Simulation summary

Crystal & Symmetry & System & Method & Result \\
\hline
AlInBa2Se5(010) surface & Cmc21 & top layer In, then Se, from the bulk band edges & r2SCAN+rVV10 & valence band maximum below the vacuum level 5.91 eV \\
YMn2O5 & Pbam & (100) surface, ending in O over O and Y, from the bulk band edges & r2SCAN+U & EA 4.00 eV \\
zinc-blende magnesium telluride & - & Al incorporated on the Mg sublattice (AlMg) & r2SCAN+rVV10 with HSE06 band edges & no. of unpaired e⁻ (charge +1) 0.00; no. of unpaired e⁻ (charge 0) 1; no. of unpaired e⁻ (charge -1) 0.00 \\
CaV3Sb4 & Fmmm & (111) surface, ending in Sb over V and Sb & r2SCAN & work function Φ 4.13 eV \\